We ran MACE-MPA-0 (machine-learned potential) on a 2D slab of lead bromide (remark: doubtful: it includes the strain energy of another functional's geometry) and found that its E<sub>form</sub> is -1.1 eV atom⁻¹.

We ran DFT (PBEsol) on InGaAl2N4 [P3m1] (3 + 3 superlattice) and found that its average volume per atom is 12 Å³/atom.

We ran GLLB-SC on MgCd3S4 [P-43m] and found that its effective mass of electrons is 0.22 m0.

When Zr<sub>2</sub>S<sub>3</sub>Te [C2] is calculated with GLLB-SC, the orientationally averaged effective hole mass (harmonic average) is 1.488 m0.